Computed values

## Ti-Co-Ni-Al compound Ti<sub>2</sub>Co<sub>3</sub>NiAl<sub>6</sub> (I4mm, tetragonal)
DFT-PBEsol results
bulk modulus: 156 GPa